First-principles data

bcc Ta(110) / bcc W(110) junction, bottom layer first, strain at most 2.1%, close-packed rows parallel by RPBE (remark: the same calculation in r2SCAN missed its lab check; an idealized interface) → work of adhesion between bottom Ta and top W 5.71 J/m2
gaseous C2H5Br, name: bromoethane by ωB97M-V//ωB97X-D3(BJ) → Br-centred 4p character of the orbital holding the additional electron in the fragmented anion 98 %, √⟨r²⟩ for the orbital holding the added electron in the fragmented anion 1.4 Å